First-principles data

glassy Ga2O3, Ga atom (bonded to 4 O; 3.73 Å from the defect) at an O vacancy (charge 0; the missing O was bonded to 3 Ga; nearest metals Ga at 1.3 Å, Ga at 1.8 Å, Ga at 1.9 Å, Ga at 3.2 Å and Ga at 3.4 Å)
functional: LAK on r2SCAN geometries
remark: such values missed their lab check; a learned potential made the glass; includes a lasting rearrangement of the glass
⁷¹Ga quadrupole coupling C_Q (eQV_zz/h): -18.2 MHz